Computed values

Ga4Se3S in C2/m, sheet, 2 layers by DFT (LDA) -> ionization energy 5.66 eV
CuGaOS in P21/c, (001) surface, 14.7 Å film by r2SCAN+rVV10 -> ionization energy 5.09 eV
NbOBr2, sheet by DFT-HSE06 -> ionization energy 6.36 eV
ZnInPS in R3m, (11-20) surface, 16.0 Å film by DFT-PBEsol -> ionization energy 5.37 eV
hexagonal Gd2O3 in P-3m1, (11-20) surface, 7.4 Å film by DFT-PBEsol -> ionization energy 4.05 eV
ScGa2AlO6 in C2/c, (001) surface, 5.2 Å film by BEEF-vdW -> ionization energy 7.29 eV
N₂SI₂ in P2₁/c, 2D slab, 2 monolayers by HSE06+D3(BJ) -> ionization energy 6.19 eV
TiBr2 in C2/m, sheet, 1 layer by r2SCAN+rVV10+SOC -> ionization energy 4.60 eV
RbBa₂TaO₅ (rubidium barium tantalum oxide) in Immm, (1 0 0) surface plane, film thickness 8.1 Å by DFT-r2SCAN -> ionization energy 3.53 eV
Co₂TeO₃Cl₂, selenium-on-oxygen substitution (site 2 of 2) in a sheet, 1 out of 12 by HISS (remark: doubtful) -> ionization energy 8.53 eV
SrHSBr in P63mc, (11-20) surface, 9.3 Å film by DFT-r2SCAN -> ionization energy 6.27 eV
Rb₂K₂OBr₂(1 0 0) surface in I4/mmm, film thickness 10.3 Å by DFT-r2SCAN -> ionization energy 2.60 eV